Ba3In2Zn [P4/mmm, tetragonal], in the unit cell of Ba3Mg2Zn / HISS+SOC / computed energy band gap: 0.00 eV